Computed values

Rh$_{2}$Mg (space group P6$_{3}$/mmc), (10$\bar{1}$0) surface, film thickness 4.4 Å
functional: DFT (r2SCAN)
mean density of states in a window of roughly ±0.2 eV centred on E$_{F}$: 0.893 states/eV per atom

SnZrS$_{2}$Se$_{2}$ (space group C2/m), free-standing 2D crystal, layer count 1
functional: rVV10
mean density of states in a window of roughly ±0.2 eV centred on E$_{F}$: 0.229 states/eV per atom

Co$_{4}$Ir$_{3}$ (space group I4/mmm)
functional: DFT (r2SCAN)
mean density of states in a window of roughly ±0.2 eV centred on E$_{F}$: 1.083 states/eV per atom
near-E$_{F}$ spin polarization: -48.06 %
largest atomic spin magnetic moment: 2.101 μ_B

La2IrRhB2N2 (space group P-4m2), (001) surface, 22.5 Å film
functional: DFT (PBEsol)
mean density of states in a window of roughly ±0.2 eV centred on E$_{F}$: 0.256 states/eV per atom

TaCo6Al5 (space group Cmmm), (010) surface, 12.2 Å film
functional: DFT (PBEsol)
mean density of states in a window of roughly ±0.2 eV centred on E$_{F}$: 0.600 states/eV per atom
largest atomic spin magnetic moment: 0.000 μ_B

Rh3Si (space group I4/mcm), (101) surface, 4.3 Å film
functional: HSEsol
mean density of states in a window of roughly ±0.2 eV centred on E$_{F}$: 0.715 states/eV per atom

Ni$_{5}$Pt$_{4}$ (space group C2/m), (110) surface, film thickness 13.3 Å
functional: DFT (PBEsol)
mean density of states in a window of roughly ±0.2 eV centred on E$_{F}$: 1.577 states/eV per atom
near-E$_{F}$ spin polarization: -58.38 %
largest atomic spin magnetic moment: 0.845 μ_B

Al$_{3}$Fe$_{4}$Mn (space group P4/mmm), (110) surface, film thickness 6.0 Å
functional: DFT (PBEsol)
mean density of states in a window of roughly ±0.2 eV centred on E$_{F}$: 1.303 states/eV per atom
near-E$_{F}$ spin polarization: -30.20 %
largest atomic spin magnetic moment: 1.942 μ_B

Sc$_{3}$As$_{2}$ (space group Pnma), (010) surface, film thickness 7.7 Å
functional: DFT (r2SCAN)
mean density of states in a window of roughly ±0.2 eV centred on E$_{F}$: 0.764 states/eV per atom

WTiO4 (space group P21212), (100) surface, 7.0 Å film
functional: SOGGA
remark: doubtful: the average over energy may be far from the value at the Fermi level itself, and can even change the other way
mean density of states in a window of roughly ±0.2 eV centred on E$_{F}$: 0.563 states/eV per atom

Ag$_{4}$Au$_{3}$Mg$_{2}$ (space group C2/m)
functional: r2SCAN+SOC
mean density of states in a window of roughly ±0.2 eV centred on E$_{F}$: 0.234 states/eV per atom

W$_{2}$Ti (space group I4/mmm), (001) surface, film thickness 14.2 Å
functional: hybrid DFT (HSE06)
mean density of states in a window of roughly ±0.2 eV centred on E$_{F}$: 0.810 states/eV per atom